First-principles data

1. Fe₈NiRh₃ (112) surface [P4/mmm]: r2SCAN surface formation energy 2.37 J/m2
2. B-phase vanadium dioxide (100) surface: r2SCAN surface formation energy 0.82 J/m2
3. Tc5Si3 [I4/mcm], (001) surface: PBEsol surface formation energy 2.43 J/m2
4. Y2Mn3Fe [R-3m], (12-32) surface: r2SCAN surface formation energy 1.50 J/m2
5. Pb₃Bi₄O₉ (101̄1) surface [R3]: r2SCAN (remark: may be polar) surface formation energy 0.27 J/m2
6. KPbSb (001) surface [Pnma]: r2SCAN surface formation energy 0.17 J/m2
7. TiZnSb₂ (103) surface [I4̄2d]: r2SCAN (remark: may be polar) surface formation energy 0.28 J/m2
8. Pd2In2Ga [P-3m1], (01-11) surface: r2SCAN surface formation energy 0.99 J/m2
9. Sr2PtAs2 [Immm], (211) surface: r2SCAN surface formation energy 0.72 J/m2
10. BC₂P (001) surface [Pna2₁]: r2SCAN surface formation energy 2.93 J/m2
11. BaSnO2S [P4/mmm], (102) surface: r2SCAN+rVV10 (remark: perhaps lowered by a distortion) surface formation energy 0.68 J/m2
12. ScAu₂Sn (110) surface [Fm3̄m]: r2SCAN (remark: perhaps lowered by a distortion) surface formation energy 0.79 J/m2
13. ZrSn₂Se₄ (210) surface [Pbam]: r2SCAN+rVV10 surface formation energy 0.21 J/m2
14. Ba₆N₂Se₃ (123̄2) surface [R3̄c]: r2SCAN surface formation energy 0.50 J/m2
15. Zn3GaO3N [P3m1], (01-11) surface: r2SCAN surface formation energy 1.71 J/m2
16. ZnCo₂Se₄ (0001) surface [P3m1]: r2SCAN+rVV10 surface formation energy 0.17 J/m2